First-principles data

Formula & Space group & System & Theory & Result \\
\hline
CaMg8Rh4 & C2/m, #12 & Rh_i⁰, 26-atom supercell & HSE06 & density of states within about 0.4 eV of the Fermi energy 0.340 states/eV per atom \\
Y2Pd3CuGa4 & P-4m2, #115 & - & BEEF-vdW & density of states within about 0.4 eV of the Fermi energy 0.569 states/eV per atom \\
Ti4CrCN4 & R3m, #160 & Hf_Ti (site 2 of 4), 1-in-16 replacement & r²SCAN & density of states within about 0.4 eV of the Fermi energy 0.319 states/eV per atom; electron spin polarization in an energy window around EF -2.39 %; total spin moment ms of the cell 10.39 μ_B; maximum local spin moment 2.458 μ_B \\
Sr2CuO3 & Immm, #71 & - & vdW-DF-cx+U & density of states within about 0.4 eV of the Fermi energy 0.128 states/eV per atom \\